Computed values

* Sm2O3 in P-3m1, at 600 K: r²SCAN phonon frequency below which 50% of the heat is carried 70 1/cm, phonon frequency below which 90% of the heat is carried 361 1/cm